First-principles data

| Formula | Space group | Method | Magnetic moment [μB per atom] |
|---|---|---|---|
| trigonal ScIn$_3$O$_3$ | P3, trigonal | r²SCAN | 0.0 |
| C49 HfSi2 | Cmcm | r²SCAN | 0.0 |
| orthorhombic Ca$_2$SiO$_4$ | P2$_1$2$_1$2$_1$, orthorhombic | r²SCAN | 0.0 |
| monoclinic Rh$_2$SiSe$_5$ | Cm, monoclinic | r²SCAN+rVV10 | 0.0 |
| rhombohedral Sc$_2$TiSnO$_6$ | R$\bar{3}$, rhombohedral | r²SCAN+rVV10 | 0.0 |
| monoclinic CuMgMo$_2$N$_3$ | Pc, monoclinic | r²SCAN | 0.0 |
| tetragonal Hf$_6$Zr$_3$GeO$_{20}$ | P$\bar{4}$2m, tetragonal | HSE | 0.0 |
| triclinic GaZrO$_4$ | P$\bar{1}$, triclinic | r²SCAN | 0.0 |